Simulation summary

non-crystalline SnSiOx (Sn:Si = 74:26) by r2SCAN with HSE06's shift (remark: a learned potential made the glass) => calculated Tauc band gap 2.834 eV, n at 633 nm 1.918
non-crystalline Si0.64Al0.28P0.08O1.9 by r2SCAN with HSE06's shift (remark: a learned potential made the glass) => calculated Tauc band gap 6.770 eV, n at 633 nm 1.519
non-crystalline Se0.43Sb0.36Ge0.21 by r2SCAN with HSE06's shift (remark: a learned potential made the glass; this method failed a lab check: Tauc gap, between like materials) => calculated Tauc band gap 0.587 eV
non-crystalline Se0.57S0.27Ge0.16 by r2SCAN with HSE06's shift (remark: a learned potential made the glass; this method failed a lab check: Tauc gap, between like materials) => calculated Tauc band gap 1.843 eV
non-crystalline Se0.54S0.34Ge0.12 by r2SCAN with HSE06's shift (remark: a learned potential made the glass; this method failed a lab check: Tauc gap, between like materials) => calculated Tauc band gap 1.773 eV
non-crystalline S0.38Ge0.3Si0.23Sb0.09 by r2SCAN with HSE06's shift (remark: a learned potential made the glass; this method failed a lab check: Tauc gap, between like materials) => calculated Tauc band gap 0.950 eV
amorphous Al60Si21B19 oxynitride with 12% N by r2SCAN with HSE06's shift (remark: a learned potential made the glass) => calculated Tauc band gap 5.794 eV, n at 633 nm 1.650
amorphous Zr61Ta39 oxide by r2SCAN with HSE06's shift (remark: a learned potential made the glass) => calculated Tauc band gap 4.807 eV, n at 633 nm 2.180